First-principles data

We ran PBEsol + Boltzmann transport with a constant mean free path on alpha-WB [I41/amd] (r2SCAN structure) (remark: the same calculation in r2SCAN missed its lab check) and found that its ordinary R_H (B ∥ a, B → 0, 295 K) is -1.44 ×10⁻¹⁰ m³/C, its R_H (ordinary, B → 0, B ∥ c, T = 295 K, negative if electron-like) is -0.850 ×10⁻¹⁰ m³/C and its ordinary ⟨R_H⟩ (295 K, B → 0, orientation average) is -1.24 ×10⁻¹⁰ m³/C.
When Sm-type metallic lithium (r2SCAN-optimized geometry) is calculated with PBEsol + Boltzmann transport with a constant mean free path (remark: the same calculation in r2SCAN missed its lab check), the ordinary R_H (B ∥ a, B → 0, 295 K) is -1.13 ×10⁻¹⁰ m³/C, the R_H (ordinary, B → 0, B ∥ c, T = 295 K, negative if electron-like) is -0.808 ×10⁻¹⁰ m³/C and the ordinary ⟨R_H⟩ (295 K, B → 0, orientation average) is -1.02 ×10⁻¹⁰ m³/C.
When D022-TiGa3 [I4/mmm] (r2SCAN-optimized geometry) is calculated with LAK + Boltzmann transport with a constant relaxation time (remark: the same calculation in r2SCAN missed its lab check on Hall coefficients for a constant mean free path; a component's sign depends on the scattering that is assumed), the ordinary R_H (B ∥ a, B → 0, 295 K) is -0.565 ×10⁻¹⁰ m³/C, the R_H (ordinary, B → 0, B ∥ c, T = 295 K, negative if electron-like) is 1.10 ×10⁻¹⁰ m³/C and the ordinary ⟨R_H⟩ (295 K, B → 0, orientation average) is -0.010 ×10⁻¹⁰ m³/C.
When LiIrSn4 [I4/mcm] (r2SCAN structure) is calculated with r²SCAN + SOC + Boltzmann transport with a constant relaxation time (remark: the same calculation in r2SCAN missed its lab check on Hall coefficients for a constant mean free path; the mean Hall coefficient's sign depends on the scattering that is assumed; so anisotropic that a polycrystal's value can lie far from the mean), the ordinary R_H (B ∥ a, B → 0, 295 K) is 17.8 ×10⁻¹⁰ m³/C, the R_H (ordinary, B → 0, B ∥ c, T = 295 K, negative if electron-like) is 9.00 ×10⁻¹⁰ m³/C and the ordinary ⟨R_H⟩ (295 K, B → 0, orientation average) is 14.9 ×10⁻¹⁰ m³/C.
We ran LAK + Boltzmann transport with a constant relaxation time on tetragonal Mg2Ga5 [I4/mmm] (r2SCAN-optimized geometry) (remark: the same calculation in r2SCAN missed its lab check on Hall coefficients for a constant mean free path; a component's sign depends on the scattering that is assumed) and found that its ordinary R_H (B ∥ a, B → 0, 295 K) is 5.64 ×10⁻¹⁰ m³/C, its R_H (ordinary, B → 0, B ∥ c, T = 295 K, negative if electron-like) is 1.44 ×10⁻¹⁰ m³/C and its ordinary ⟨R_H⟩ (295 K, B → 0, orientation average) is 4.24 ×10⁻¹⁰ m³/C.
When Ti2GaC MAX phase (r2SCAN-optimized geometry) is calculated with HSE06 + Boltzmann transport with a constant relaxation time (remark: the same calculation in r2SCAN missed its lab check on Hall coefficients for a constant mean free path; the mean Hall coefficient's sign depends on the scattering that is assumed; so anisotropic that a polycrystal's value can lie far from the mean), the ordinary R_H (B ∥ a, B → 0, 295 K) is -4.58 ×10⁻¹⁰ m³/C, the R_H (ordinary, B → 0, B ∥ c, T = 295 K, negative if electron-like) is 0.905 ×10⁻¹⁰ m³/C and the ordinary ⟨R_H⟩ (295 K, B → 0, orientation average) is -2.75 ×10⁻¹⁰ m³/C.
We ran HSE06 + Boltzmann transport with a constant relaxation time on hexagonal Mg3In [P63/mmc] (r2SCAN-optimized geometry) (remark: the same calculation in r2SCAN missed its lab check on Hall coefficients for a constant mean free path; the mean Hall coefficient's sign depends on the scattering that is assumed) and found that its ordinary R_H (B ∥ a, B → 0, 295 K) is -0.171 ×10⁻¹⁰ m³/C, its R_H (ordinary, B → 0, B ∥ c, T = 295 K, negative if electron-like) is -0.982 ×10⁻¹⁰ m³/C and its ordinary ⟨R_H⟩ (295 K, B → 0, orientation average) is -0.441 ×10⁻¹⁰ m³/C.
When orthorhombic La2Ni3 [Cmce] (geometry optimized at the r²SCAN level, axis convention a < c < b) is calculated with r²SCAN + SOC + Boltzmann transport with a constant relaxation time (remark: the same calculation in r2SCAN missed its lab check on Hall coefficients for a constant mean free path; the mean Hall coefficient's sign depends on the scattering that is assumed), the ordinary R_H (B ∥ a, B → 0, 295 K) is 1.55 ×10⁻¹⁰ m³/C, the normal Hall coefficient at 295 K (low field along b, negative for n-type conduction) is 4.39 ×10⁻¹⁰ m³/C, the R_H (ordinary, B → 0, B ∥ c, T = 295 K, negative if electron-like) is -1.10 ×10⁻¹⁰ m³/C and the ordinary ⟨R_H⟩ (295 K, B → 0, orientation average) is 1.61 ×10⁻¹⁰ m³/C.
We ran r²SCAN + SOC + Boltzmann transport with a constant mean free path on orthorhombic K2SrIn7 [Cmcm] (r2SCAN-relaxed structure, a < b < c) (remark: the same calculation in r2SCAN missed its lab check) and found that its ordinary R_H (B ∥ a, B → 0, 295 K) is -6.55 ×10⁻¹⁰ m³/C, its normal Hall coefficient at 295 K (low field along b, negative for n-type conduction) is 15.0 ×10⁻¹⁰ m³/C, its R_H (ordinary, B → 0, B ∥ c, T = 295 K, negative if electron-like) is 12.7 ×10⁻¹⁰ m³/C and its ordinary ⟨R_H⟩ (295 K, B → 0, orientation average) is 7.02 ×10⁻¹⁰ m³/C.
When NbReSi [P-62m] (r2SCAN structure) is calculated with r²SCAN + Boltzmann transport with a constant relaxation time (remark: this method missed its lab check on Hall coefficients for a constant mean free path; so anisotropic that a polycrystal's value can lie far from the mean), the ordinary R_H (B ∥ a, B → 0, 295 K) is -2.90 ×10⁻¹⁰ m³/C, the R_H (ordinary, B → 0, B ∥ c, T = 295 K, negative if electron-like) is -3.34 ×10⁻¹⁰ m³/C and the ordinary ⟨R_H⟩ (295 K, B → 0, orientation average) is -3.05 ×10⁻¹⁰ m³/C.
We ran LAK + Boltzmann transport with a constant relaxation time on tetragonal LaCu2Ge2 [I4/mmm] (r2SCAN-optimized geometry) (remark: the same calculation in r2SCAN missed its lab check on Hall coefficients for a constant mean free path) and found that its ordinary R_H (B ∥ a, B → 0, 295 K) is 3.15 ×10⁻¹⁰ m³/C, its R_H (ordinary, B → 0, B ∥ c, T = 295 K, negative if electron-like) is 0.522 ×10⁻¹⁰ m³/C and its ordinary ⟨R_H⟩ (295 K, B → 0, orientation average) is 2.27 ×10⁻¹⁰ m³/C.
When Heusler ScPd2In is calculated with r²SCAN + Boltzmann transport with electron-phonon scattering (remark: this method missed its lab check on Hall coefficients for a constant mean free path; the lattice has imaginary phonons at 295 K in one or more functionals), the ordinary low-field Hall coefficient R_H at 295 K (negative for electrons) is 0.632 ×10⁻¹⁰ m³/C and the phonon-limited Hall mobility μ_H at 295 K is 3.6 cm²/Vs.
When BaIrGe3 [I4mm] (r2SCAN structure) is calculated with r²SCAN + Boltzmann transport with a constant relaxation time (remark: this method missed its lab check on Hall coefficients for a constant mean free path; the mean Hall coefficient's sign depends on the scattering that is assumed), the ordinary R_H (B ∥ a, B → 0, 295 K) is 2.19 ×10⁻¹⁰ m³/C, the R_H (ordinary, B → 0, B ∥ c, T = 295 K, negative if electron-like) is 6.08 ×10⁻¹⁰ m³/C and the ordinary ⟨R_H⟩ (295 K, B → 0, orientation average) is 3.49 ×10⁻¹⁰ m³/C.
When tetragonal LaCu2Sn2 [P4/nmm] (r2SCAN-optimized geometry) is calculated with r²SCAN + SOC + Boltzmann transport with a constant mean free path (remark: the same calculation in r2SCAN missed its lab check), the ordinary R_H (B ∥ a, B → 0, 295 K) is 4.27 ×10⁻¹⁰ m³/C, the R_H (ordinary, B → 0, B ∥ c, T = 295 K, negative if electron-like) is 4.04 ×10⁻¹⁰ m³/C and the ordinary ⟨R_H⟩ (295 K, B → 0, orientation average) is 4.20 ×10⁻¹⁰ m³/C.
When hexagonal Cu3Sn [P63/mmc] is calculated with r²SCAN + Boltzmann transport with electron-phonon scattering (remark: this method missed its lab check on Hall coefficients for a constant mean free path), the ordinary R_H (B ∥ a, B → 0, 295 K) is 0.797 ×10⁻¹⁰ m³/C, the R_H (ordinary, B → 0, B ∥ c, T = 295 K, negative if electron-like) is 1.11 ×10⁻¹⁰ m³/C, the ordinary ⟨R_H⟩ (295 K, B → 0, orientation average) is 0.902 ×10⁻¹⁰ m³/C and the 295 K Hall mobility calculated from directional means (phonon scattering only) is 13 cm²/Vs.
We ran LAK + Boltzmann transport with a constant relaxation time on triclinic Ta6S [P-1] (geometry optimized at the r²SCAN level, axis convention a < c < b) (remark: the same calculation in r2SCAN missed its lab check on Hall coefficients for a constant mean free path; the mean Hall coefficient's sign depends on the scattering that is assumed) and found that its ordinary ⟨R_H⟩ (295 K, B → 0, orientation average) is -8.16 ×10⁻¹⁰ m³/C.